Computed values

AlP (F-43m) with Se replacing 3.12% of the P atoms (7.6×10²⁰ cm⁻³), periodic array of neutral dopants, at the undoped r2SCAN lattice, no spin-orbit coupling; DFT (r2SCAN) (remark: the same calculation in HSE06 missed its lab check); calculated change in the band gap on doping (between the host-like band edges): 0.013 eV
Si0.5Ge0.5(100) terminated with OH on the Si and H on the Ge of every mixed Si–Ge dimer, in an alternating arrangement along the row, recoil ejection of H from the surface, kick along the outward normal to the H atom, which has 1 H-Ge bond to the surface and lies 0.64 Å below the highest atom, 1.22 nm² cell at 0 K, one trajectory after a recoil of 3.315 eV; r2SCAN molecular dynamics; magnetic moment within the H's atomic spheres (at 2.26 fs): 0.00 μB; magnetic moment within the H's atomic spheres (at 5.22 fs): 0.00 μB; magnetic moment within the H's atomic spheres (at 9.55 fs): 0.32 μB; magnetic moment within the H's atomic spheres (at 15.58 fs): 0.35 μB
Pt diffusion along the coincidence interface of Cu(111) with Ta-terminated WC-type TaN(0001), matched at 4:3 surface cells, rotated by 30°, TaN strained by -0.6% and -0.6%; RPBE (remark: the same calculation in r2SCAN missed its lab check; an idealized interface; may depend on the cell's width); activation energy including any defect formation (along [-101]): 1.25 eV; activation energy including any defect formation (along [1-21]): 1.25 eV; activation energy in the easiest direction minus the bulk's: -0.80 eV; activation energy in the easiest direction minus the bulk's, plus the segregation energy: -1.25 eV
thermal-mode ALD Ru on Ru(10-11) (precursor: Ru(tmm)(CO)3, tmm = trimethylenemethane, co-reactant: O3), doses: 10 Pa for 2 s then 100 Pa for 10 s, with 5 s purges, tmm: trimethylenemethane; a mean-field microkinetic model on RPBE//rev-vdW-DF2 (worse than guessing on published processes) (remark: this model missed its lab check; the model has no sink for the precursor's carbon, so any that stays limits growth; saturation is unsure, as dense layers rebuild the surface; no growth of Ru, with solid RuO2 favoured; that may be false, as this functional puts deposition too far uphill); net Ru growth per cycle (100 °C): 0.00 atoms/nm²
gaseous BHF, name: fluorohydridoboron; binary-encounter-Bethe (BEB) theory on G0W0 levels//ωB97X-D3(BJ) (remark: this method missed its lab check); peak total electron-impact ionization cross section: 3.38 Å²
amorphous In-Zn oxide (In:Zn = 1:2), Zn atom (with a share of the trapped electrons; neighbours O at 1.96, 1.99 and 2.00 Å; nearest metal Zn at 2.72 Å; 3.24 Å from the defect) at an O vacancy holding one H (charge -1; as H on metal; the missing O was bonded to 2 In and 2 Zn; nearest metals Zn at 1.9 Å, In at 2.1 Å, In at 2.3 Å, Zn at 2.7 Å and Zn at 3.2 Å); DFT (r2SCAN) (remark: such values missed their lab check; a learned potential made the glass; it may ionize in a larger cell; metals trap two of the electrons, and in HSE06 such forms are almost never as stable as charge +1); quadrupole coupling C_Q of ⁶⁷Zn: -7.4 MHz; field-gradient asymmetry η: 0.11
hydroxylated m-HfO2(-111) with 2.3 terminal and 2.3 bridging OH groups per nm², reaction O-H* + SiMe3(NHSiMe3) → O-SiMe3* + SiMe3(NH2) (first ligand exchange), 1.31 nm² cell; ωB97M-V//r2SCAN+rVV10 (remark: r2SCAN+rVV10 missed its lab check on barriers; a higher saddle may lie on the way; other bonds change too; the barrier may be largely the molecule's release from another site); transition-state energy (relative to the separated reactants): -0.44 eV; reverse barrier (from the adsorbed products): 1.93 eV; overall barrier (largest rise from any state to a later one, desorption included): 1.38 eV
a-InGaZnO (In:Ga:Zn = 3:1:2), O atom (neighbours Zn at 2.02 Å (which has 4 O), In at 2.10 Å (5 O), In at 2.17 Å (5 O), Zn at 2.39 Å (5 O)), defect-free, quenched sample 5, 1 eV broadening, energy scale calibrated to ZnO's measured peak; LAK with a full core hole on r2SCAN geometries (remark: such values missed their lab check; a learned potential made the glass); onset of the O K-edge absorption (where the cross-section reaches 0.25 Mb): 530.88 eV; centroid of the O K-edge absorption (over 528 to 548 eV): 538.21 eV; peak energy of the O K-edge absorption (1st of 3 peaks): 532.8 eV; peak energy of the O K-edge absorption (2nd of 3 peaks): 535.0 eV; peak energy of the O K-edge absorption (3rd of 3 peaks): 542.9 eV
e⁻ + Nb(iPr)Cl4 → NbCl4 + iPr⁺ + 2 e⁻ (gas-phase DI); B2GP-PLYP-D3(BJ)//ωB97X-D3(BJ) (remark: not checked against measurements); thermochemical threshold energy at 0 K: 8.91 eV
otherwise H-terminated Si(110), gain peak (mostly the Ge-H stretch of GeH bonded to Ge and two Si) in the infrared difference spectrum (after less before, reacting groups only, field normal to the surface, 20 cm-1 line width) of the step AsH3(g) → AsH2* + H* (at two bonded surface atoms (bare Ge and bare Ge)), 1.3 nm² cell; r2SCAN+rVV10 (remark: not checked against measurements; the product may have lower forms); infrared intensity gained (per cell, as that of one line of the same height): 11 km/mol
the reaction CH3OH* → CH2OH* + H* on Mo(321) precovered with 6.3 I per nm², 1.11 nm² cell; harmonic transition-state theory on optB88-vdW//rev-vdW-DF2 (remark: the same calculation in rev-vdW-DF2 missed its lab check on clean surfaces' barriers; the layer rearranges into a higher form than its reference, and a lower one may exist); log10 of the forward rate constant in s⁻¹ (200 °C): 1.4; log10 of the forward rate constant in s⁻¹ (300 °C): 3.3; log10 of the forward rate constant in s⁻¹ (400 °C): 4.6; log10 of the backward rate constant in s⁻¹ (300 °C, per site at unit coverages): 3.9; log10 of the reaction probability per collision from the gas (300 °C, if the layer doesn't block it): -6.8
polar orthorhombic (Pca21) ZrO2, (101) film at -1% biaxial strain, lowest unconstrained path found for polarization reversal in 32 formula units; DFT-LDA (remark: not checked against measurements; its saddle is one of uniform reversal); switching barrier: 42.5 meV per formula unit
fourth intermediate in the aqueous cleavage of the Si-Ge bond of Si(OH)F2-GeH3 (a cluster model of SiGe) by HF2⁻, 3 further explicit waters, etchant at 1 mol/L, associative path; at this point: with the bond broken and a new group on the center; ωB97M-V/SMD//B3LYP-D4; intrinsic atomic orbital charge on the central Si: 2.05 e; intrinsic atomic orbital charge on the leaving Ge: -0.31 e
O_i near the a-Al2O3/a-In3GaZn2O8 interface, 3.6 Å into the amorphous Al2O3 from interface 1, bonded to 1 Al + 1 In + 1 O at charge +1, bonded to 3 Al at charge -2; hybrid DFT (HSE06) (remark: one site in one model); net spin moment (charge state -1): 1 μB; length of the O atom's shortest bond, to Al (charge state -1): 1.867 Å; intrinsic atomic orbital (IAO) charge of the O atom (charge state -1): -0.56 e; largest Hirshfeld spin of one atom, on O (charge state -1): 0.68 μB
S diffusion along the coherent interface of Ir(111) with Ru(0001), matched at 1:1 surface cells, rotated by 0°, Ru strained by 0.5% and 0.5%; DFT (r2SCAN) (remark: this method missed its lab check; an idealized interface); segregation energy from its most stable site in bulk Ir (negative if bound): -0.24 eV
hydroxylated α-cristobalite SiO2(101) with 4.9 single silanols per nm², etch step (*O)2(*S)SiF + HF(g) + NH3(g) → (*O)(*S)SiF2 + *OH + NH3(g) (HF breaking the Si-O back bond, with NH3 as the proton's relay; S in place of one of the site's O neighbours), 1.63 nm² cell; HSE06-D3(BJ)//r2SCAN+rVV10 (remark: not checked against measurements; the product is barely a minimum); reaction energy (from the separated reactants to the adsorbed products, before desorption): -0.37 eV
fluorinated α-Al2O3(0001), θ(F) = 10.2 nm⁻², ligand transfer F* + AlCl(CH3)2 → CH3* + AlFCl(CH3), which hands CH3 to a top Al atom (originally bonded to 2 O and 2 F; already with 1 CH3 in place of as many F), 1.37 nm² cell; ωB97M-V//r2SCAN+rVV10 (remark: not checked against measurements; the starting surface has a lower form); adsorption energy before reaction (negative if bound): -1.68 eV; reaction energy (from the separated reactants to the adsorbed products, before desorption): -0.38 eV
amorphous In-Ga-Zn oxide (In:Ga:Zn = 1:4:1), Ga atom (bonded to 4 O; 3.40 Å from the defect) at interstitial H (charge -1; as H on metal; nearest metals Ga at 1.7 Å, Ga at 1.8 Å, Ga at 2.6 Å, Zn at 2.7 Å and In at 3.1 Å); HSE06 on r2SCAN geometries (remark: such values missed their lab check; a learned potential made the glass; usually not the lowest form at this charge; the sign means little, as η is near 1); quadrupole coupling C_Q of ⁷¹Ga: -4.7 MHz
amorphous ternary oxide containing indium and zinc in a mole ratio of 1 to 5, O atom (bonded to 1 In and 3 Zn at 1.93 to 2.11 Å), defect-free, quenched sample 6; r2SCAN with semicore states (remark: such values missed their lab check; a learned potential made the glass); quadrupole coupling C_Q of ¹⁷O: 2.27 MHz
zinc- and silicon-codoped wurtzite AlN, with 16.7% and 16.7% of cation sites occupied, respectively, (0001) film at -3% biaxial strain, one quasi-random Al32Zn8Si8N48 cell, uniform polarization reversal through the layered hexagonal structure; r2SCAN+rVV10; mean travel of the anions relative to the cations: 1.308 Å; effective charge of an anion over its travel: -2.89 e
CH2C(O)CHC(CH)O* on Ir(100); rev-vdW-DF2; shortest bond from adsorbate C to surface Ir: 2.04 Å; shortest bond from adsorbate O to surface Ir: 2.09 Å; longest C-C bond length within the adsorbate: 1.49 Å; longest C-O bond length within the adsorbate: 1.35 Å
adsorbate-free W (110) facet, Cl atom (bonded to Al) of intact adsorbed AlCl3, coverage 0.88 per nm²; r2SCAN+rVV10 (remark: at best metastable, as a reacted form is lower); bond length Cl-Al: 2.10 Å; height above the adsorbate-free surface's top heavy atom: 4.0 Å
amorphous ternary oxide containing indium and gallium in a mole ratio of 1 to 1, Ga atom (bonded to 5 O; 3.25 Å from the defect) at an O vacancy (charge +2; the missing O was bonded to 3 In; nearest metals In at 2.7 Å, In at 2.7 Å, Ga at 2.8 Å, In at 2.9 Å and In at 3.2 Å); DFT (r2SCAN) (remark: such values missed their lab check; a learned potential made the glass); quadrupole coupling C_Q of ⁷¹Ga: -17.5 MHz; field-gradient asymmetry η: 0.81
a Ga vacancy near the interface of amorphous HfO2 on amorphous InGa3Zn2O8, 3.0 Å into the amorphous InGa3Zn2O8 from interface 1; hybrid DFT (HSE06) (remark: one site in one model; the glass itself may hold the carrier; the defect moves or rebonds away from this site; includes a wider rearrangement of the stack; this method missed its lab check); transition level above valence band of amorphous InGa3Zn2O8 (+3/+2): 0.78 eV
Se-site substitutional NO in a single layer of InSe in vacuum; rev-vdW-DF2 (remark: such values missed their lab check); transition level above valence band (+2/+1): -0.88 eV; transition level below conduction band (+2/+1): 2.34 eV; transition level relative to the vacuum level (+2/+1): -7.04 eV; transition level above valence band (+1/0): 0.42 eV; transition level below conduction band (+1/0): 1.04 eV; transition level relative to the vacuum level (+1/0): -5.74 eV
amorphous In-Zn oxide (In:Zn = 2:1), O atom (neighbours In at 2.08 Å (which has 5 O), In at 2.08 Å (5 O), In at 2.18 Å (6 O)), defect-free, quenched sample 4, 1 eV broadening, energy scale calibrated to ZnO's measured peak; r2SCAN with a full core hole (remark: such values missed their lab check; a learned potential made the glass); onset of the O K-edge absorption (where the cross-section reaches 0.25 Mb): 531.21 eV; centroid of the O K-edge absorption (over 528 to 548 eV): 538.37 eV; peak energy of the O K-edge absorption (1st of 2 peaks): 532.9 eV; peak energy of the O K-edge absorption (2nd of 2 peaks): 537.2 eV
the reaction CoH(PF3)4* → Co(PF3)4* + H* on Co/Si-terminated CoSi(100) precovered with 3.8 I per nm², 1.56 nm² cell; r2SCAN+rVV10//rev-vdW-DF2 (remark: the same calculation in rev-vdW-DF2 missed its lab check on clean surfaces' barriers; the search may have missed a lower arrangement of the layer; the slab's lower magnetic state isn't used; the clean surface's value is doubtful); energy of the transition state less that on the clean surface, both relative to the gas: 0.43 eV
initially bare 4H-SiC(11-20), after adsorbing 3.7 HBr per nm², reaction HBr(g) → HBr(surface, split or whole), 1.07 nm² cell; rev-vdW-DF2//r2SCAN+rVV10 (remark: r2SCAN+rVV10 missed its lab check on metals); mean reaction energy (from zero up to this coverage): -3.36 eV; mean reaction energy (from 0.9 per nm² up to this coverage): -3.40 eV
MoN (molybdenum mononitride) in Pnma, interstitial Br, most stable site, Br taken from HBr with release of H2; PBEsol on rescaled r2SCAN geometries (remark: not checked against measurements; the defect's cell may have distorted, which slightly raises its energy; the small cell strains the interstitial, raising its energy); solution energy (without zero-point energy): 8.47 eV; solution energy (with zero-point energy from r2SCAN): 8.49 eV
amorphous In-Zn oxide (In:Zn = 1:1), O atom (bonded to 1 In and 2 Zn at 1.84 to 2.09 Å), defect-free, quenched sample 5; r2SCAN with semicore states (remark: such values missed their lab check; a learned potential made the glass); quadrupole coupling C_Q of ¹⁷O: 5.09 MHz
2H-WSe2 in P63/mmc, Re on W's site, net spin 0 μB at charge +1 and 1 μB at charge 0; HISS (remark: the carrier changes its orbital on the way; from an extrapolated curve; such barriers missed their lab check, and real ones can be far lower); classical capture barrier from the configuration-coordinate curves (electron capture at charge +1): 0.08 eV
gaseous SiCl2(NMe3), name: dichloro(trimethylamine)silicon; G0W0@ωB97X-D3(BJ)//ωB97X-D3(BJ); binding energy of occupied level 1 (counted from the highest, with levels of like energy grouped): 8.3 eV; binding energy of occupied level 2 (counted from the highest, with levels of like energy grouped): 10.6 eV; binding energy of occupied level 3 (counted from the highest, with levels of like energy grouped): 11.1 eV; binding energy of occupied level 4 (counted from the highest, with levels of like energy grouped): 11.2 eV; binding energy of occupied level 5 (counted from the highest, with levels of like energy grouped): 11.9 eV; binding energy of occupied level 6 (counted from the highest, with levels of like energy grouped): 12.4 eV